Ge1 Mo4 Si1 (Pmc21) by DFT-HSE06 => mean atomic volume 14.8 Å^3/atom
Fe5Co2Pd (R3m) by EAM (force field) => mean atomic volume 11.9 Å^3/atom
Pt3 Se7 Ta1 Te1 (Pm) by rVV10 => mean atomic volume 23.5 Å^3/atom
Cs2 F4 O2 Te1 (I4/mmm) by DFT-r2SCAN => mean atomic volume 21.6 Å^3/atom